Formula, Symmetry, Case, Functional, Result
VHfAl2N4, R3m, lattice parameters set to Cr2HfVN4 values, PBEsol, average nearest-neighbor distance 2.051 angstrom; average distance from the Al site to its 6 nearest neighbors 2.064 angstrom
TiSc2O3, P-3m1, lattice parameters set to Sc2TiN3 values, r2SCAN, average nearest-neighbor distance 2.195 angstrom; average distance from the O site to its 6 nearest neighbors 2.204 angstrom
AlNi2AgTe4, I-42m, lattice parameters set to AgZn2AlTe4 values, r2SCAN, average nearest-neighbor distance 2.630 angstrom; average distance from the Ni site to its 4 nearest neighbors 2.574 angstrom
MoMg3N3, Cmcm, "(001)-plane biaxial strain: +1.6%, cell clamped out of plane", r2SCAN, average nearest-neighbor distance 2.042 angstrom; smallest first-neighbour distance of magnesium 2.150 angstrom; largest Mg–ligand distance in the first coordination shell 2.326 angstrom
Ga4AuSb, R-3m, lattice parameters set to AuSn4Sb values, r2SCAN, average nearest-neighbor distance 2.727 angstrom; mean first-shell distance ⟨R⟩ for the Ga site 3.152 angstrom
LaCsS2, R-3m, "(11-20)-plane biaxial strain: +1.6%, cell clamped out of plane", r2SCAN, average nearest-neighbor distance 3.105 angstrom; smallest first-neighbour distance of lanthanum 2.938 angstrom; largest La–ligand distance in the first coordination shell 2.957 angstrom
Ni12Zr2Si7, P-3, "(11-20)-plane biaxial strain: -3.6%, cell clamped out of plane", r2SCAN, average nearest-neighbor distance 2.260 angstrom; smallest first-neighbour distance of nickel 2.185 angstrom; largest Ni–ligand distance in the first coordination shell 2.710 angstrom
TiSHCl, R3m, lattice parameters set to ZrSHCl values, r²SCAN+D3(BJ), average nearest-neighbor distance 2.289 angstrom; average distance from the Ti site to its 3 nearest neighbors 2.019 angstrom
Ba5Sn, P4/mmm, on the lattice of Ba5Ga, r2SCAN, average nearest-neighbor distance 3.898 angstrom; average distance from the Sn site to its 8 nearest neighbors 3.574 angstrom
GaIrCaSrO6, Cm, "uniaxial strain ∥ [001]: +2%, transverse dimensions constant", r2SCAN, average nearest-neighbor distance 2.069 angstrom; smallest first-neighbour distance of strontium 2.459 angstrom; largest Sr–ligand distance in the first coordination shell 2.589 angstrom
GaNiMo4C2, P-6m2, lattice parameters set to V4NiGaC2 values, r2SCAN, average nearest-neighbor distance 2.175 angstrom; average distance from the Mo site to its 3 nearest neighbors 2.048 angstrom
Zn4CdMg2O7, R3m, "uniaxial strain ∥ [0001]: -4.5%, transverse dimensions constant", r2SCAN, average nearest-neighbor distance 1.948 angstrom; smallest first-neighbour distance of oxygen 1.919 angstrom; largest O–ligand distance in the first coordination shell 2.174 angstrom